Calculated properties

Crystal & System & Functional & Remark & ⁷⁵As isotropic hyperfine coupling constant a$_{iso}$ [MHz] & b(⁷⁵As) (anisotropic hf term, A∥ = a + 2b) [MHz] \\
\hline
cubic GaAs & Mg dopant on a Ga site next to a H interstitial (Mg$_\text{Ga}$–H$_\text{i}$), charge -1, spin 1/2, about Cs symmetry, nucleus: As with 1 H at 1.71 Å, 3 Ga at 2.45 to 2.57 Å and 1 Mg at 2.58 Å, 1.71 Å from the atom with the most spin & r2SCAN on HSE06 geometries & this charge is never the stable one; not fully relaxed; the isotropic part lacks core polarization; in a test radical the isotropic part was over 25% off the all-electron value & 602 & 27.3 \\